DFT results

* MgZnSe$_2$ (#115), +0.75% biaxial strain in the (001) plane: WC theoretical energy gap 1.78 eV